First-principles data

optB88-vdW gives Hf substituting for Nb in Ta3NbC4 (Pm-3m) (1 in 4) a DOS within ~0.4 eV of EF of 0.333 states/eV per atom.

GGA-PBEsol predicts that Si5C (I-4m2, no. 119) has a unit-cell edge length a of 3.570 angstrom and a lattice constant c of 15.41 angstrom.

PET-OMat-S (machine-learned potential) predicts that the point defect Al_Pb in PbMgSeTe (R3m, no. 160) (substitution level 1/7) has a substitution energy E_sub of 0.72 eV.

PET-OMAD-S (machine-learned potential) gives the point defect Sr_K in KHg2 (Imma, no. 74) (substitution level 1/8) a substitution energy E_sub of -0.67 eV.

LAK gives RbKSn2O3 (R-3m) (under +1% of biaxial strain in the (0001) plane (on the ordered crystal's own axes)) a theoretical widest DOS gap near the Fermi level EF of 1.358 eV and a theoretical energy gap between occupied and unoccupied states of 1.358 eV.

GGA-PBEsol gives the point defect Sb_Te in Cd2SeTe (R3m, no. 160) (biaxial ε∥ = -2.4% in (0001) ({111} in cubic indices), 1/7 substitution) a unit-cell edge length a of 4.343 angstrom, an average distance from the dopant site to its 4 nearest neighbors of 2.711 angstrom and a ΔV/V (per-atom volumes) of 0.362 %.

SevenNet-l3i5+D3(BJ) (machine-learned potential) predicts that Sr2HfZrO6 (I4/m, no. 87) has an E_f of -3.40 eV atom⁻¹.

GGA-PBEsol predicts that the (010) face of Rh2O3(II)-type alumina (9.6 Å thick layer) has a surface energy σ of 2.22 J m-2. In the lab, Al2O3 (phase not stated) shows a mean surface energy of 0.9 J/m².

SevenNet-0 (machine-learned potential) predicts that β-aluminum titanate has an E_f of -3.06 eV atom⁻¹. Experimentally, Al2TiO5 (Cmcm) has a formation enthalpy of -2625.5 kJ/mol (298 K).

PET-OMat-S (machine-learned potential) predicts that the point defect B_C (site 1 of 4) in GeSi4C4Sn (P3m1, no. 156) (substitution level 1/12) has a substitution energy E_sub of 0.21 eV.

SevenNet-l3i5 (machine-learned potential) predicts that YScAl2O6 (R3, no. 146) has a transverse sound velocity vt of the polycrystalline aggregate of 4.352 km s⁻¹ and a Debye temperature from elastic constants of 652.5 K.

LDA predicts that a neutral H interstitial in Cr2O3 (R-3c) (40-atom cell) has a net spin magnetization integrated over the cell of 1 μ_B and a maximum atom-resolved spin moment of 2.832 μ_B.